DFT results

crystal; functional; remark; energy of dimerization per dimer, negative for a bound dimer [eV]
gaseous AlBr3; ωB97M-V//r2SCAN+rVV10; only r2SCAN+rVV10 has a lab check's verdict; -1.25
gaseous GaF2Br; rev-vdW-DF2//r2SCAN+rVV10; only r2SCAN+rVV10 has a lab check's verdict; -1.46
gaseous InF(CH3)2; r2SCAN+rVV10; -; -2.12